Computed values

Q: What does PBEsol give for the (1 1 0) face of potassium metal (K) (Im-3m, no. 229) (7.4 Å thick)?
A: The surface energy is 0.12 J/m².
As measured, K (Im-3m) has a mean surface energy of 0.12 J/m².